{"formula": "TbFe6Ga6", "sg": "Immm", "xc": "r2SCAN", "calculated density [g/cm³]": 8.19, "energy relative to competing phases [meV/atom]": -6, "density of states at the Fermi level [per eV per atom]": 0.41}
{"formula": "Y5Si2B8", "sg": "P4/mbm", "xc": "r2SCAN", "calculated density [g/cm³]": 4.59, "energy relative to competing phases [meV/atom]": -16, "cohesion energy [eV atom⁻¹]": 6.04, "density of states at the Fermi level [per eV per atom]": 0.29}
{"formula": "Mn3GaVSe8", "sg": "R3m", "xc": "r2SCAN", "calculated density [g/cm³]": 5.25, "energy relative to competing phases [meV/atom]": 39, "cohesion energy [eV atom⁻¹]": 3.63, "density of states at the Fermi level [per eV per atom]": 0.40}
{"formula": "La2TeI2", "sg": "R-3m", "xc": "r2SCAN+rVV10", "calculated density [g/cm³]": 5.68, "energy relative to competing phases [meV/atom]": -5, "cohesion energy [eV atom⁻¹]": 4.51, "density of states at the Fermi level [per eV per atom]": 0.50}
{"formula": "Rb2GeTe3O12", "sg": "R-3m", "xc": "r2SCAN", "calculated density [g/cm³]": 5.43, "energy relative to competing phases [meV/atom]": -74, "cohesion energy [eV atom⁻¹]": 4.00}
{"formula": "Ag3SbSe2S2", "sg": "C2", "xc": "r2SCAN+rVV10", "calculated density [g/cm³]": 5.69, "energy relative to competing phases [meV/atom]": 44, "cohesion energy [eV atom⁻¹]": 3.11}
{"formula": "YCu2Te3", "sg": "C2/m", "xc": "PBEsol", "calculated density [g/cm³]": 6.37, "energy relative to competing phases [meV/atom]": 62, "density of states at the Fermi level [per eV per atom]": 0.41}
{"formula": "Mn3CoRu2As3", "sg": "Amm2", "xc": "r2SCAN", "calculated density [g/cm³]": 8.46, "energy relative to competing phases [meV/atom]": 30, "cohesion energy [eV atom⁻¹]": 4.30, "density of states at the Fermi level [per eV per atom]": 0.38}
{"formula": "PtSe", "sg": "P4_2/m", "xc": "r2SCAN+rVV10", "calculated density [g/cm³]": 11.61, "energy relative to competing phases [meV/atom]": 26, "cohesion energy [eV atom⁻¹]": 4.77}
{"formula": "Na2PdS2", "sg": "Cmc2_1", "xc": "r2SCAN", "calculated density [g/cm³]": 3.63, "energy relative to competing phases [meV/atom]": -25, "cohesion energy [eV atom⁻¹]": 3.43}
{"formula": "BaLa2ZnS5", "sg": "I4/mcm", "xc": "r2SCAN+rVV10", "calculated density [g/cm³]": 4.93, "energy relative to competing phases [meV/atom]": -23, "cohesion energy [eV atom⁻¹]": 5.27}
{"formula": "NbPdTe5", "sg": "Pnma", "xc": "r2SCAN+rVV10", "calculated density [g/cm³]": 7.20, "energy relative to competing phases [meV/atom]": -8, "cohesion energy [eV atom⁻¹]": 3.80, "density of states at the Fermi level [per eV per atom]": 0.28}
{"formula": "K2NiF4-type Sr2ZrO4", "xc": "r2SCAN", "calculated density [g/cm³]": 5.07, "energy relative to competing phases [meV/atom]": 34, "cohesion energy [eV atom⁻¹]": 6.33}
{"formula": "FeGaSn", "sg": "I4mm", "xc": "r2SCAN", "calculated density [g/cm³]": 8.20, "energy relative to competing phases [meV/atom]": 341, "cohesion energy [eV atom⁻¹]": 3.31, "density of states at the Fermi level [per eV per atom]": 0.40}
{"formula": "CeRu4Sb12", "sg": "Im-3", "xc": "r2SCAN", "calculated density [g/cm³]": 8.21, "energy relative to competing phases [meV/atom]": -24, "cohesion energy [eV atom⁻¹]": 3.91, "density of states at the Fermi level [per eV per atom]": 0.31}
{"formula": "PbPt2O4", "sg": "P-1", "xc": "r2SCAN", "calculated density [g/cm³]": 11.77, "energy relative to competing phases [meV/atom]": -48, "cohesion energy [eV atom⁻¹]": 4.51, "density of states at the Fermi level [per eV per atom]": 0.35}